Computed values

Q: What does PBE+D4 give for orthorhombic CdZn2O3 (No. 44) ((100) biaxial strain, ε = -0.75%)?
A: The energy relative to the unstrained cell is 0.837 meV/atom and the mean in-plane stress, positive in tension is -1.310 GPa.

Task: estimate the MACE-MPA-0+D3(BJ) (machine-learned potential) result for trigonal Mg2Cd4Se3Te3 (No. 156) (uniaxially strained by -0.8% along [11-20]).
Answer: energy relative to the unstrained cell 0.217 meV/atom and uniaxial stress, positive in tension -0.279 GPa

Task: estimate the DFT-PBEsol result for monoclinic ordered Rb0.4K0.6Cl (No. 12) ((010) biaxial strain, ε = +1.2%).
Answer: energy relative to the unstrained cell 0.371 meV/atom and mean in-plane stress, positive in tension 0.426 GPa

Task: estimate the Stillinger-Weber (force field) result for trigonal ordered Hg0.5Zn0.5S0.5Se0.5 (No. 156) ((10-10) biaxial strain, ε = -1.2%).
Answer: energy relative to the unstrained cell 2.404 meV/atom and mean in-plane stress, positive in tension -1.337 GPa

Task: estimate the GFN1-xTB (tight binding) result for rock-salt titanium(III) nitride (uniaxially strained by +1.5% along [001]).
Answer: energy relative to the unstrained cell 1.954 meV/atom and uniaxial stress, positive in tension 3.765 GPa

Q: What does DFT-PBEsol give for tetragonal ordered CuIn0.5Al0.5Se2 (No. 82) (uniaxially strained by -1.5% along [100])?
A: The energy relative to the unstrained cell is 0.717 meV/atom and the uniaxial stress, positive in tension is -0.643 GPa.

Task: estimate the PET-OMAD-S (machine-learned potential) result for a sheet of PdNb2Te6 (+1.5% biaxial strain in its plane).
Answer: energy relative to the unstrained cell 3.046 meV/atom and mean in-plane stress, positive in tension 0.829 N/m

Q: What does DFT-PBEsol give for an isolated sheet of MoS2 (moly disulfide) (under an in-plane biaxial strain of -0.5%)?
A: The energy relative to the unstrained cell is 0.828 meV/atom and the mean in-plane stress, positive in tension is -0.732 N/m.

Task: estimate the DFT-PBEsol result for monoclinic BeHgZn2Te4 (No. 6) ((001) biaxial strain, ε = +1.5%).
Answer: energy relative to the unstrained cell 3.353 meV/atom and mean in-plane stress, positive in tension 1.313 GPa

Task: estimate the DFT-r2SCAN result for monoclinic ordered In0.5Ga0.25Al0.25P (No. 8) ((001) biaxial strain, ε = -1%).
Answer: energy relative to the unstrained cell 1.990 meV/atom and mean in-plane stress, positive in tension -1.405 GPa

Q: What does DFT-PBEsol give for monoclinic Sc3Al2InN6 (No. 12) (ε_biax = +3% in the (001) plane, all other strains zero) (remark: doubtful)?
A: The energy relative to the unstrained cell is 28.36 meV/atom.

Q: What does GFN1-xTB (tight binding) give for orthorhombic ordered Sn0.2Si0.3Ge0.5 (No. 44) ((001) biaxial strain, ε = -2%)?
A: The energy relative to the unstrained cell is 6.324 meV/atom and the mean in-plane stress, positive in tension is -2.069 GPa.

Task: estimate the rev-vdW-DF2 result for monoclinic Sn2OF2 (No. 12) ((100) biaxial strain, ε = +0.8%) (remark: doubtful: the cell may not be fully relaxed).
Answer: energy relative to the unstrained cell 0.023 meV/atom and mean in-plane stress, positive in tension 0.341 GPa

Q: What does DFT-r2SCAN give for t-tellurium ((0001) biaxial strain, ε = -1%)?
A: The energy relative to the unstrained cell is 0.532 meV/atom and the mean in-plane stress, positive in tension is -0.170 GPa.

Task: estimate the WC result for monoclinic SnPS3 (No. 14) ((001) biaxial strain, ε = +0.75%) (remark: doubtful: it includes the strain energy of another functional's geometry).
Answer: energy relative to the unstrained cell 2.279 meV/atom

Task: estimate the PET-OMat-S (machine-learned potential) result for rhombohedral YScB2O6 (No. 148) (ε_biax = +3% in the (0001) plane, all other strains zero).
Answer: energy relative to the unstrained cell 23.20 meV/atom and mean in-plane stress, positive in tension 10.40 GPa